Simulation summary

Crystal  Space group  Case  Functional  Remark  Result
Ba3BSbO3  P63/mmc  -  DFT (r2SCAN)  -  density 4.957 g/cc; average distance from each atom to its closest neighbor 2.186 Å; lattice parameter a 5.594 Å; lattice parameter c 14.65 Å; average first-shell bond length around the Ba site 2.781 Å
MnFe2ZnN  P4/mmm  +1% biaxial strain in the (110) plane  DFT (r2SCAN)  doubtful: two programs disagree under PBEsol  shortest N–neighbor distance in the first coordination shell 1.888 Å; longest N–X distance (X = first-shell neighbor) 2.029 Å
AlScCs2Te4  #5  -  r2SCAN+D3(BJ)  -  direction-averaged hole mass m_h (harmonic mean) 0.983 m_e; largest normal-mode wavenumber at the simulation cell's Brillouin-zone center 341.8 cm-1
oP10-CrB4  -  -  HISS  -  theoretical E_g 0.00 eV